crystal & system & method & result \\
\hline
HfO$_2$:Al,V (9.38 and 9.38 cat%, respectively) in the monoclinic P21/c phase & no applied stress, one SQS realization with cell contents Hf$_{26}$Al$_3$V$_3$O$_{64}$ & r2SCAN+rVV10 & mean net Bader charge of Al 2.59 e; mean net Bader charge of Hf 2.72 e; mean net Bader charge of V 2.36 e; mean net Bader charge of O -1.34 e \\
AlN in the flat-layer P6_3/mmc-type hexagonal structure (planarity imposed), with Ca on 8.33% and Zr on 8.33% of cation sites & in-plane cell vectors of the wurtzite phase's (0001) plane scaled by +3% biaxial strain, one special quasi-random Al$_{40}$Ca$_4$Zr$_4$N$_{48}$ cell & r2SCAN+rVV10 & mean net Bader charge of Al 2.51 e; mean net Bader charge of Ca 1.37 e; mean net Bader charge of Zr 2.31 e; mean net Bader charge of N -2.40 e \\